Computed values

## tetragonal Pt9Zn2Sn (space group #123), Ag atom occupying a Pt lattice site (Ag_Pt) (site 2 of 4), 1-in-18 replacement
rVV10 results
density of states within about 0.4 eV of the Fermi level: 0.681 states/eV per atom

## TaTi2WMo2 (space group P4/mmm)
WC results
density of states within about 0.4 eV of the Fermi level: 1.319 states/eV per atom

## NiAs-type AlP (space group #194), neutral P vacancy (V_P), 48 atoms/cell
HSE06 results
density of states within about 0.4 eV of the Fermi level: 0.101 states/eV per atom

## W
OFR2 results
density of states within about 0.4 eV of the Fermi level: 0.521 states/eV per atom

## trigonal VHfTaC3 (space group #156), neutral Hf vacancy (Vac_Hf) (site 1 of 2), 48 atoms/cell
r2SCAN results
density of states within about 0.4 eV of the Fermi level: 0.274 states/eV per atom

## Y2PdSe (space group R-3m)
vdW-DF-cx results
density of states within about 0.4 eV of the Fermi level: 0.661 states/eV per atom

## tetragonal CaY2Pd (space group #123), neutral Ca vacancy (V_Ca), 32 atoms/cell
optB88-vdW results
density of states within about 0.4 eV of the Fermi level: 1.121 states/eV per atom

## Ba2NiGe (space group R3m), neutral Ba vacancy (site 2 of 2), 28-atom cell
r2SCAN results
density of states within about 0.4 eV of the Fermi level: 0.885 states/eV per atom